First-principles data

Crystal & Symmetry & Method & Result & expt. \\
\hline
Be2(BO3)F & R-3c & HSE06 & calculated bandgap 8.16 eV & - \\
Ca$_{2}$LaTaO$_{6}$ & Pc & r2SCAN & single-crystal elastic constant C11 234 GPa; single-crystal elastic constant C12 112 GPa; single-crystal elastic constant C13 90.6 GPa; single-crystal elastic constant C22 236 GPa; single-crystal elastic constant C23 86.3 GPa; single-crystal elastic constant C33 217 GPa & - \\
ZnFeO(AsO$_{4}$) & P2$_{1}$2$_{1}$2$_{1}$ & r2SCAN+U & B/G 1.62; longitudinal sound velocity 5.33 km/s; shear-wave speed c$_{s}$ 3.10 km/s; Debye sound velocity v$_{D}$ 3.44 km/s; Debye characteristic temperature 439 K; theoretical minimum κ$_{L}$ 1.2 W/(m·K) & - \\
Y$_{4}$CuAl$_{3}$ & P4/mmm & r2SCAN & ε$_{1}$ at 633 nm 2.5; imaginary permittivity ε″ at 633 nm 23 & - \\
zincochromite (ZnCr$_{2}$O$_{4}$) & - & r2SCAN+U & Θ$_{CW}$ -141 K & Curie-Weiss temperature -388 K \\
RbOs2O8 & P-1 & r2SCAN & Curie transition temperature 38 K; mean-field critical temperature 73 K; Θ$_{CW}$ 73 K; magnon bandwidth 156 meV & - \\
ordered TaW$_{2.5}$Mo$_{2.5}$ & C2/m & r2SCAN & absorption cross section per unit volume of a small sphere in water from 400 to 700 nm 10 μm²/μm³; absorption cross section per unit volume of a small sphere in water from 700 to 1350 nm 4.3 μm²/μm³ & - \\
C5H8S2 & P21/c & r2SCAN+rVV10 shifted to the HSE06 gap & index of refraction at 21° to the a-axis for a wavelength of 589 nm 1.78; refractive index n$_{b}$ at 589 nm 1.85; principal index of refraction at λ = 589 nm with vibration direction 39° from c 1.86 & - \\
RbCaCoCl$_{5}$ & C2/c & r2SCAN+U+rVV10 & principal component of the electric field gradient at the rubidium site 4.54 ×10²¹ V/m²; electric field gradient asymmetry η at the rubidium nucleus 0.27; absolute value of eQV_zz/h at the rubidium nucleus 14.7 MHz; max. NQR freq. (Rb) 7.42 MHz; principal component of the electric field gradient at the calcium site -3.21 ×10²¹ V/m²; electric field gradient asymmetry η at the calcium nucleus 0.26 & - \\
Bi$_{6}$IrO$_{12}$ & R$\bar{3}$ & r2SCAN & conduction-band density-of-states effective mass 3.6 m0; N$_{c}$ at 300 K 1.7e+20 per cm³; separation between the lowest conduction band and the next one of the same spin 0.13 eV; m$_{h}$ 2.5 m0; density-of-states mass m$_{d}$* for holes 5.8 m0; effective density of states in the valence band at 300 K 3.5e+20 per cm³ & - \\
Ba$_{9}$Nb$_{2}$O(CN$_{2}$)N$_{8}$ & P$\bar{1}$ & r2SCAN & number of electrons in occupied 2p states per O atom 5.3; oxygen 2p band centre (filled states only, valence band top at zero) -1.87 eV; number of electrons in occupied 2p states per N atom 4.4; nitrogen 2p band centre (filled states only, valence band top at zero) -1.37 eV & - \\
Mg$_{2}$CuGa & P2$_{1}$/m & r2SCAN & E$_{form}$ -0.15 eV per atom & - \\
Ba$_{2}$MgPt$_{4}$In$_{3}$ & P$\bar{4}$m2 & r2SCAN & Ba 5d projected DOS at the Fermi level (states/eV per Ba atom) 0.46; Pt 5d projected DOS at the Fermi level (states/eV per Pt atom) 0.25; In 5s projected DOS at the Fermi level (states/eV per In atom) 0.099; In 5p projected DOS at the Fermi level (states/eV per In atom) 0.58 & - \\
NiPdSe$_{2}$ & P$\bar{1}$ & r2SCAN & net magnetic moment μ 0.00 μB per atom & - \\
Ca$_{5}$GeSi$_{2}$ & I4/mcm & r2SCAN & Si–Si nearest-neighbor distance 2.43 Å; nearest-neighbour bond length d(Ca–Si) 3.04 Å; nearest-neighbour bond length d(Ca–Ge) 3.25 Å & - \\
Au$_{3}$Bi & P6$_{3}$/mmc & r2SCAN & Au 5d projected DOS at the Fermi level (states/eV per Au atom) 0.071; Bi 6s projected DOS at the Fermi level (states/eV per Bi atom) 0.017; Bi 6p projected DOS at the Fermi level (states/eV per Bi atom) 0.50 & - \\